Crystal; Symmetry; Method; Result
Sc2B3C5; Pmc21; PBE; ΔEf -0.41 eV atom⁻¹
Ta3Te2Se4; C2/m; vdW-DF-cx; net spin moment 0.00 Bohr magnetons per atom
Ac2S3 (actinium(III) sulfide); P-3m1; r2SCAN+rVV10; theoretical electronic band gap 2.86 eV
Na5CsP2; Immm; LAK; net spin moment 0.00 Bohr magnetons per atom